- bare W(110), MoOCl4 adsorbed on a full inhibitor layer of (dimethylamino)trimethylsilane (bound by SiMe3(NMe2) → SiC5H14N* + ½ H2; 2.0 per nm²), less one molecule per cell,, 1.48 nm² cell, gas at 10 Pa: transition-state theory on optB88-vdW//r2SCAN+rVV10 (remark: not checked against measurements; with estimated vibrations) common logarithm of the fraction of sites occupied by the intact molecule at equilibrium at 400 °C, disregarding reactions 0.0
- a-In–Ga–Zn–O with cation ratio In:Ga:Zn = 3:2:1, O atom (bonded to 3 Ga at 1.85 to 1.87 Å), pristine structure from quench run 1: r2SCAN with semicore states (remark: such values missed their lab check; a learned potential made the glass) electric quadrupole coupling constant C_Q of the O-17 nucleus 4.75 MHz
- the reaction CH3C(CH2)(CH3)N* → CH3C(CH2)CH3* + N* on Mo(110): harmonic transition-state theory on r2SCAN+rVV10//rev-vdW-DF2 (remark: the same calculation in rev-vdW-DF2 missed its lab check on barriers) log10 k_fwd (s⁻¹) at 200 °C 6.7, log10 k_fwd (s⁻¹) at 300 °C 7.9, log10 k_fwd (s⁻¹) at 400 °C 8.7, log10 of the reverse rate constant in s⁻¹ at 300 °C, per site at unit coverages 2.8
- ligand dissociation AlH2(acac)* → acac* + AlH2* on the (111) facet of Ir, acac: acetylacetonate: harmonic transition-state theory on RPBE//rev-vdW-DF2 (remark: a bond is so stretched that an adsorbate may be little more than its pieces; the path may rise further; the barrier may be far too high, as the path may not begin at the reactant's lowest pose; only an estimate, as no saddle converged) log10 k_fwd (s⁻¹) at 200 °C -33.2, log10 k_fwd (s⁻¹) at 300 °C -25.4, log10 k_fwd (s⁻¹) at 400 °C -19.9, log10 of the reverse rate constant in s⁻¹ at 300 °C, per site at unit coverages -4.4
- gaseous Ti(vinyl)4⁺, doublet, rearranged, cation of: tetravinyltitanium: ωB97X-D3(BJ) shortest d(Ti–C) 1.983 Å
- alpha-quartz silicon dioxide, V(O)–Hf(Si) pair, charge 0, atom: Hf with 3 O at 1.90 to 1.92 Å, part of the defect: PBEsol ΔSCF on r2SCAN geometries (remark: such values missed their lab check, which had only other elements; the frozen core may make Hf's shifts 10 to 20% too large) Hf 4f BE shift referenced to the hafnium-on-silicon defect with charge 0 0.09 eV
- antipolar orthorhombic (Pbca) Hf0.5Zr0.5O2 with Ti on 18.8% of the cation sites, stress-free, one quasi-random Hf13Zr13Ti6O64 cell: r2SCAN+rVV10 effective coordination number around O 3.4, mean O bond length 2.110 Å
- indium gallium zinc oxide (space group P2/m), V(In)–Sn(In) pair, Ga and Zn ordered in rows, charge -1, spin 1/2, on the In site with 6 O at a mean 2.19 Å and the In site with 6 O at a mean 2.19 Å, about C1 symmetry, nucleus: Ga with 5 O at 1.87 to 2.16 Å, 4.8 Å from the atom with the most spin: PBEsol on HSE06 geometries (remark: the isotropic part lacks core polarization) A_iso(⁶⁹Ga) -9.29 MHz, anisotropic part (A∥ − a_iso)/2 of the ⁶⁹Ga hyperfine interaction 0.40 MHz
- surface reaction HCOOH_ads → HCOO_ads + H_ads on single-crystal Cu(111): rev-vdW-DF2 (remark: not checked against measurements) reaction energy at infinite separation of the adsorbed species -0.37 eV
- zinc-blende GaSb (space group F-43m), Mg on Ga's site, charge -1, no free-carrier scattering, 1e20 defects/cm³: HSE06 (partly with r2SCAN force constants) + T-matrix and Boltzmann transport (remark: the same calculation in r2SCAN missed its lab check on dopants that give free carriers; the defect's scattering is probably a little low) lattice thermal conductivity (T = 300 K, boundary mean free path Λb = 20 nm) 4.08 W/(m K), lattice thermal conductivity (T = 300 K, boundary mean free path Λb = 100 nm) 8.58 W/(m K), lattice thermal conductivity (T = 300 K, boundary mean free path Λb = 1000 nm) 16.4 W/(m K)
- neutral loss of OH on electron ionization of gaseous SiF(OH)3 (products: SiF(OH)2⁺ + OH + 2 e⁻): PBE0-D3(BJ)//ωB97X-D3(BJ) (remark: not checked against measurements) thermochemical onset at 0 K 13.18 eV
- reaction Ti(N(CH3)2)(NH2)(Cp)* + H* → Ti(NH2)(Cp)* + HN(CH3)2* on N/Ti-terminated TiN(100): rev-vdW-DF2 (remark: this method missed its lab check; the saddle is only one stage's, and another may be higher; DFT didn't follow the whole path) E_act vs. separately adsorbed reactants 1.40 eV